Computed values

Fm-3m Ni(111) on Pa-3 ZnSe2(110) was studied in r²SCAN+rVV10, where its d_min (film–substrate) equals 2.24 angstrom and its interface dipole potential step ΔV equals -0.11 eV.
Within r²SCAN+rVV10, P63/mmc Ta4AlC3(0001) on I-42m Ag2ZnSnS4(001) is found to have a d_min (film–substrate) of 2.45 angstrom and an interface dipole potential step ΔV of 0.63 eV.
a cubic C(100)/AgAuF4(100) junction was studied in r²SCAN+rVV10, where its d_min (film–substrate) equals 1.36 angstrom.
a cubic C(110)/AlN(11-20) junction was studied in r²SCAN+rVV10, where its d_min (film–substrate) equals 1.46 angstrom.
Within r²SCAN+rVV10, an YZn(100)/SrMoO4(001) junction is found to have a d_min (film–substrate) of 2.17 angstrom and an interface dipole potential step ΔV of -0.16 eV.
a Pt2Ge(11-21)/CaPdF6(01-12) junction was studied in r²SCAN+rVV10, where its d_min (film–substrate) equals 1.79 angstrom and its interface dipole potential step ΔV equals -2.06 eV.
a NdSe(100)/CaCd2P2(10-11) junction was studied in r²SCAN+rVV10, where its d_min (film–substrate) equals 2.81 angstrom and its interface dipole potential step ΔV equals -0.21 eV.
I4/mcm Ni2B(101) on P-3m1 BaMg2As2(0001) was studied in r²SCAN+rVV10, where its d_min (film–substrate) equals 2.39 angstrom and its interface dipole potential step ΔV equals 1.75 eV.
a Pt(110)/La2Zr2O7(110) junction was studied in r²SCAN+rVV10, where its d_min (film–substrate) equals 2.03 angstrom and its interface dipole potential step ΔV equals 2.00 eV.
Within r²SCAN+rVV10, a Pd(100)/Nb2Se9(001) junction is found to have a d_min (film–substrate) of 2.37 angstrom and an interface dipole potential step ΔV of -0.28 eV.
a WTe2(001)/GaP(110) junction was studied in r²SCAN+rVV10, where its d_min (film–substrate) equals 3.54 angstrom and its interface dipole potential step ΔV equals -0.12 eV.
Within r²SCAN+rVV10, P-6m2 NbN(10-10) on Fm-3m HfO2(111) is found to have a d_min (film–substrate) of 1.98 angstrom and an interface dipole potential step ΔV of 0.05 eV.